crystal & case & functional & quadrupole coupling eQVzz/h of ⁶⁹Ga [MHz] & field-gradient asymmetry η & net spin on the atom (in its Voronoi cell) [electrons] \\
\hline
hexagonal GaN & antisite N on the Ga sublattice (NGa), charge +3, spin 1/2, about Cs symmetry, nucleus: Ga with 4 N at 1.93 to 1.97 Å, 4.96 Å from the atom with the most spin & HSE06 hybrid DFT & 12.2 & 0.20 & 0.000 \\